Computed values

[r2SCAN+D3(BJ)] AgNCO in No. 11, germanium-on-carbon substitution, 6.25% Ge: cell parameter a = 3.287 Å, b lattice parameter = 6.165 Å, unit-cell parameter c = 5.663 Å, mean dopant-site bond length (CN = 2) = 1.681 Å, atomic volume change ΔΩ/Ω0 = 1.077 %